First-principles data

DFT (r2SCAN) gives Y2Au2In (P4/mbm) a λ_dip (reflectance) of 540 nm and a reflectance at the dip minimum of 45 %.